First-principles data

Calculations on Si(nPr)Cl3 adsorbed on Si(100)-(2×1), with one OH and one H on each dimer, and every OH on the same side of the row (intact molecule, surface coverage 0.85 nm^-2) with r²SCAN+rVV10 yield a net Bader charge of the adsorbate of 0.01 e and a vacuum-level change caused by the adsorbate of 0.18 eV.
With r²SCAN+rVV10, we obtain for acetylacetone (enol) adsorbed on Ir(111), with a quarter layer of O in fcc hollows (2×2) (intact molecule, surface coverage 0.98 nm^-2) (remark: a bond of the surface opens) a net Bader charge of the adsorbate of 0.48 e and a ΔΦ$_{ads}$ of -0.77 eV.
Calculations on AlMe2Cl adsorbed on fluorinated bixbyite Y2O3(111), with 3.1 bridging F per nm² (coverage 0.52 per nm², intact) with r²SCAN+rVV10 yield a net Bader charge of the adsorbate of 0.02 e and a vacuum-level change caused by the adsorbate of 0.38 eV.
Calculations on Si(CH3)3 adsorbed on Ru(0001) with rev-vdW-DF2 yield a net Bader charge of the adsorbate of 0.13 e, a work-function difference between the surface with and without the adsorbate, one adsorbate per 1.02 nm² of -0.80 eV and a highest harmonic wavenumber of the adsorbate of 3031 1/cm.
With r²SCAN+rVV10, we obtain for CH$_2$/Mo(110), clean surface (intact molecule, surface coverage 0.89 nm^-2) a net Bader charge of the adsorbate of -0.86 e, a ΔΦ$_{ads}$ of -0.21 eV and an absolute value of the Hirshfeld magnetic moment on the adsorbate of 0.00 μB.
With r²SCAN+rVV10, we obtain for CH$_4$/Ni(111), clean surface (intact molecule, surface coverage 1.20 nm^-2) a net Bader charge of the adsorbate of -0.02 e, a ΔΦ$_{ads}$ of -0.18 eV and an absolute value of the Hirshfeld magnetic moment on the adsorbate of 0.00 μB.
With r²SCAN+rVV10, we obtain for adsorbed MoCl$_5$ on a bare β-Mo$_2$N (001) surface (intact molecule, surface coverage 0.69 nm^-2) (remark: the surface is metastable, as it has a lower form) a net Bader charge of the adsorbate of -1.51 e, a ΔΦ$_{ads}$ of 1.30 eV and an absolute value of the Hirshfeld magnetic moment on the adsorbate of 1.63 μB.
With rev-vdW-DF2, we obtain for CH2CCH adsorbed on Ru/Si-terminated CsCl-type RuSi(110) a net Bader charge of the adsorbate of -1.58 e, a work-function difference between the surface with and without the adsorbate, one adsorbate per 0.97 nm² of -0.31 eV and a highest harmonic wavenumber of the adsorbate of 3045 1/cm.
With r²SCAN+rVV10, we obtain for Ni(EtCp)2 adsorbed on α-cristobalite SiO2(101) with 4.9 single silanols per nm² (intact molecule, surface coverage 0.61 nm^-2) a net Bader charge of the adsorbate of 0.05 e, a vacuum-level change caused by the adsorbate of -0.30 eV and an absolute value of the Hirshfeld magnetic moment on the adsorbate of 1.98 μB.
Calculations on SiFN(CH$_3$)$_2$ on Si-terminated CoSi$_2$(111) with rev-vdW-DF2 yield a net Bader charge of the adsorbate of -0.08 e, a work-function difference between the surface with and without the adsorbate, one adsorbate per 1.12 nm² of -0.84 eV and a highest harmonic wavenumber of the adsorbate of 3031 1/cm.
With r²SCAN+rVV10, we obtain for θ-TaN(0001) with a full layer of NH in the next N sites and adsorbed Si$_2$H$_6$ (intact molecule, surface coverage 1.12 nm^-2) (remark: an idealized termination; some Bader basins are ill defined) a net Bader charge of the adsorbate of 0.00 e.
With r²SCAN+rVV10, we obtain for Sn(tBu)(NMe2)3 adsorbed on bare Cu(111) (intact molecule, surface coverage 0.67 nm^-2) (remark: partly dissociated, with a bond stretched by over 18%; at best metastable, as a reacted form is lower in r2SCAN+rVV10) a net Bader charge of the adsorbate of -0.45 e and a ΔΦ$_{ads}$ of -1.12 eV.
With r²SCAN+rVV10, we obtain for nitrogen atom adsorbed on an amorphous InGaZnO$_4$ film surface with 6.9 × 10¹⁴ OH/cm² (θ = 0.86 nm⁻²) (remark: one small patch, and a learned potential made the glass; the surface is metastable, as it has a lower form; a bond of the surface opens) a net Bader charge of the adsorbate of -0.49 e, a vacuum-level change caused by the adsorbate of 0.12 eV and an absolute value of the Hirshfeld magnetic moment on the adsorbate of 0.63 μB.
With r²SCAN+rVV10, we obtain for H$_2$Se/Co(0001), clean surface (intact molecule, surface coverage 1.19 nm^-2) (remark: a lower site may have been missed; at best metastable, as a reacted form is lower in r2SCAN+rVV10) a net Bader charge of the adsorbate of -0.02 e, a ΔΦ$_{ads}$ of -0.94 eV and an absolute value of the Hirshfeld magnetic moment on the adsorbate of 0.02 μB.
With rev-vdW-DF2, we obtain for AlI4 adsorbed on Al-terminated θ-CuAl2(001) (remark: an adsorbate has partly split; some starts fell apart, so it may be short-lived) a net Bader charge of the adsorbate of -1.98 e, a work-function difference between the surface with and without the adsorbate, one adsorbate per 1.46 nm² of 0.51 eV and a highest harmonic wavenumber of the adsorbate of 274 1/cm.
Calculations on Si(OEt)4 adsorbed on bare C54-TiSi2(001) (intact molecule, surface coverage 0.64 nm^-2) with r²SCAN+rVV10 (remark: the thin slab distorts; the surface is metastable, as it has a lower form) yield a net Bader charge of the adsorbate of -0.77 e and a ΔΦ$_{ads}$ of -0.35 eV.
Calculations on SiH2(NMe2)2 adsorbed on hydroxylated anatase TiO2(001), with 4.7 terminal OH per nm² (intact molecule, surface coverage 0.78 nm^-2) with r²SCAN+rVV10 (remark: the real surface's reconstruction is left out) yield a net Bader charge of the adsorbate of 0.35 e and a vacuum-level change caused by the adsorbate of -0.69 eV.
With rev-vdW-DF2, we obtain for NH$_2$ adsorbed on Cl-precovered Rh(111) with 6.0 Cl atoms per nm² (slab cell with a surface area of 1.01 nm²) a net Bader charge of the adsorbate of -0.19 e, a work-function difference between the surface with and without the adsorbate of -0.13 eV and a highest harmonic wavenumber of the adsorbate of 3417 1/cm.
With r²SCAN+rVV10, we obtain for SiH2(NEt2)2 adsorbed on bare TiN(100) (coverage 0.56 per nm², intact) a net Bader charge of the adsorbate of 0.08 e and a ΔΦ$_{ads}$ of -0.33 eV.
Calculations on NMe3 adsorbed on bare RuO2(110) (intact molecule, surface coverage 0.85 nm^-2) with r²SCAN+rVV10 (remark: the slab's magnetism is unchecked; the slab's magnetism is probably much exaggerated) yield a net Bader charge of the adsorbate of 0.22 e, a ΔΦ$_{ads}$ of -0.89 eV and an absolute value of the Hirshfeld magnetic moment on the adsorbate of 0.00 μB.
Calculations on CCCCC adsorbed on Al/Sc-terminated Al3Sc(111) with rev-vdW-DF2 yield a net Bader charge of the adsorbate of -3.45 e, a work-function difference between the surface with and without the adsorbate, one adsorbate per 1.16 nm² of 0.15 eV and a highest harmonic wavenumber of the adsorbate of 1707 1/cm.
With rev-vdW-DF2, we obtain for atomic O adsorbed on Co/Si-terminated CoSi(100) a net Bader charge of the adsorbate of -1.49 e, a work-function difference between the surface with and without the adsorbate, one adsorbate per 1.17 nm² of 0.11 eV and a highest harmonic wavenumber of the adsorbate of 539 1/cm.
With r²SCAN+rVV10, we obtain for InMe3 adsorbed on amorphous Si2N2O with 1.7 NH2, 3.4 OH and 3.4 NH per nm² (intact molecule, surface coverage 0.85 nm^-2) (remark: one small patch, and a learned potential made the glass; the surface is metastable, as it has a lower form) a net Bader charge of the adsorbate of 0.00 e and a vacuum-level change caused by the adsorbate of 0.27 eV.
With rev-vdW-DF2, we obtain for Ti(CH3)CpCl2 adsorbed on Al-terminated Al3Ti(110) a net Bader charge of the adsorbate of -1.88 e, a work-function difference between the surface with and without the adsorbate, one adsorbate per 1.4 nm² of -0.16 eV and a highest harmonic wavenumber of the adsorbate of 3137 1/cm.
With rev-vdW-DF2, we obtain for CH3C(CH)CH adsorbed on Al/Ni-terminated NiAl(110) a net Bader charge of the adsorbate of -1.62 e, a work-function difference between the surface with and without the adsorbate, one adsorbate per 0.94 nm² of -0.55 eV and a highest harmonic wavenumber of the adsorbate of 3016 1/cm.
With r²SCAN+rVV10, we obtain for H$_2$O/hydroxylated wz-ZnO(0001) with a bridging OH coverage of 5.6 nm⁻² (intact molecule, surface coverage 0.92 nm^-2) (remark: the slab has an unscreened polarization field; a bond of the surface opens) a net Bader charge of the adsorbate of 0.00 e and a vacuum-level change caused by the adsorbate of 0.95 eV.
Calculations on ClF$_3$ adsorbed on the hydroxylated α-Al$_2$O$_3$ (0001) surface (15.3 bridging OH nm⁻²) (intact molecule, surface coverage 0.73 nm^-2) with r²SCAN+rVV10 yield a net Bader charge of the adsorbate of -0.27 e and a vacuum-level change caused by the adsorbate of 0.78 eV.
With r²SCAN+rVV10, we obtain for adsorbed BCl$_3$ on the hydroxylated ($\bar{1}$11) surface of monoclinic ZrO$_2$, with 4.5 bridging OH groups per nm² (intact molecule, surface coverage 0.75 nm^-2) (remark: a bond of the surface opens) a net Bader charge of the adsorbate of 0.03 e and a vacuum-level change caused by the adsorbate of 0.33 eV.
With r²SCAN+rVV10, we obtain for Zr(NEtMe)4 adsorbed on bare NiSi(010), in the setting Pnma, whose b is the shortest axis (intact molecule, surface coverage 0.44 nm^-2) (remark: partly dissociated, with a bond stretched by over 18%; the thin slab distorts; the surface is metastable, as it has a lower form) a net Bader charge of the adsorbate of -0.37 e and a ΔΦ$_{ads}$ of -1.12 eV.
Calculations on CF$_2$ adsorbed on Cl-terminated Ge(100)-(2×1) with one Cl per dimer atom (intact molecule, surface coverage 0.78 nm^-2) with r²SCAN+rVV10 (remark: distant slab atoms move, so it may depend on the cell's size; at best metastable, as a reacted form is lower in r2SCAN+rVV10; a bond of the surface opens) yield a net Bader charge of the adsorbate of -0.73 e and a vacuum-level change caused by the adsorbate of -0.23 eV.
With r²SCAN+rVV10, we obtain for CoCp(CO)2 adsorbed on hydroxylated monoclinic HfO2(-111), with 2.3 terminal OH, 2.3 bridging OH and 2.3 H2O per nm² (intact molecule, surface coverage 0.76 nm^-2) a net Bader charge of the adsorbate of 0.04 e and a vacuum-level change caused by the adsorbate of -0.62 eV.
Calculations on HfCp(NMe2)3 adsorbed on a free monolayer of h-BN (intact molecule, surface coverage 0.74 nm^-2) with r²SCAN+rVV10 yield a net Bader charge of the adsorbate of 0.00 e and a vacuum-level change caused by the adsorbate of -0.04 eV.